Simulation summary

formula, space group, case, method, remark, result
monoclinic HfO2, P21/c, "Al on Hf's site next to Ca on Hf's site, charge -3", r²SCAN, -, Bader charge of one O atom 3.9 Å from the defect center (higher value of the 2 types at that distance) -1.35 e; Bader atomic charge at a single O site (distance to defect centre: 4.3 Å) -1.35 e
hydroxylated h-La2O3(0001) with 10.0 OH nm⁻², -, "surface O atom (bonded to 3 La, and to Al of the adsorbate; 0.8 Å below the adsorbate-free surface's top heavy atom) beside the adsorbed product of the step O-AlEt2* + H2O → O-AlEt(OH)* + C2H6 (earlier: AlEt3 monomer binds at O-H and loses Et as C2H6), coverage = 0.83/nm2", r2SCAN on r2SCAN+rVV10 geometries, "one of several forms of this termination; the surface is metastable, as it has a lower form; the product may have lower forms; a little less sure, as it converged slowly", atoms-in-molecules (AIM) charge on O with the core vacancy present and its charge counted -0.89 e
Si(100)-(2×1):F with F–Si–Si–F dimers, -, "O atom (in CO2; bonded to C) of reacted CO2 (inserted into a surface Si-Si bond), coverage = 0.85/nm2", r2SCAN on r2SCAN+rVV10 geometries, "other products may be lower; less sure, as electrons probably drifted into a level that the hole pulls down", atoms-in-molecules (AIM) charge on O with the core vacancy present and its charge counted -0.65 e; Bader electrons gained by the adsorbate upon core-hole creation (overestimates the charge transfer) 0.47
zircon (ZrSiO4), -, "vacancy–F defect pair (VO–FO), net charge -1 e", r²SCAN, -, q_Bader(O) averaged over 2 atoms 3.8 Å from the defect center -1.48 e; q_Bader(O) averaged over 3 atoms 4.0 Å from the defect center -1.49 e; q_Bader(O) averaged over 2 atoms 4.1 Å from the defect center -1.50 e; Bader atomic charge at a single O site (distance to defect centre: 5.3 Å) -1.49 e; Bader atomic charge at a single O site (distance to defect centre: 5.4 Å) -1.49 e; Bader atomic charge at a single O site (distance to defect centre: 5.9 Å) -1.46 e
hydroxylated α-Al2O3(0001) surface with 15.3 bridging OH groups per nm², -, "O atom (in a molecule with no bond to the surface; bonded to C; accepting 2 H bonds from O) of intact adsorbed EtCOOH, coverage = 0.73/nm2", r2SCAN on r2SCAN+rVV10 geometries, -, ground-state q_Bader(O) -1.24 e; atoms-in-molecules (AIM) charge on O with the core vacancy present and its charge counted -0.70 e; Bader electrons gained by the adsorbate upon core-hole creation (overestimates the charge transfer) 0.09
"orthorhombic Hf0.5Zr0.5O2 thin film between (111)-oriented TiN electrodes, with 5.6 additional oxygen atoms per square nanometer", -, "O atom (bonded to 1 Hf at 2.10 Å, 2 Zr at 2.14 to 2.22 Å and 1 Y at 2.26 Å; bonded to the added Y; 3.6 Å into the orthorhombic Hf0.5Zr0.5O2 from the electrode's outer plane that the polarization points towards) at Y on Hf's site (2.9 Å into the orthorhombic Hf0.5Zr0.5O2 from the electrode's outer plane that the polarization points towards) in a stack", r²SCAN, one small model of the interface; the oxide has a head-to-head domain wall, "q_Bader(O) in the ground state -1.39 e; on-site electron population difference, core-hole state minus ground state, in bands within ~1 eV of EF 0.00"
W(001)/orthorhombic Hf0.5Zr0.5O2/W(001) stack with 6.0 extra O atoms per nm², -, "O atom (bonded to 1 Si at 1.65 Å, 2 Hf at 2.35 to 2.54 Å and 1 Zr at 2.40 Å; bonded to the added Si; 4.1 Å into the orthorhombic Hf0.5Zr0.5O2 from the electrode's outer plane that the polarization points towards) at Si on Zr's site (3.5 Å into the orthorhombic Hf0.5Zr0.5O2 from the electrode's outer plane that the polarization points towards) in a stack", r²SCAN, "one small model of the interface; the stack has a lower, rebuilt form; atoms move off their sites", "q_Bader(O) in the ground state -1.58 e; on-site electron population difference, core-hole state minus ground state, in bands within ~1 eV of EF 0.00"
bare monoclinic ZrO2(-111), -, "surface O atom (bonded to 2 Zr, and to Al of the adsorbate; level with the adsorbate-free surface's top heavy atom) beside intact adsorbed AlMe2Cl, coverage 0.75 per nm²", r2SCAN on r2SCAN+rVV10 geometries, -, ground-state q_Bader(O) -1.45 e; atoms-in-molecules (AIM) charge on O with the core vacancy present and its charge counted -0.87 e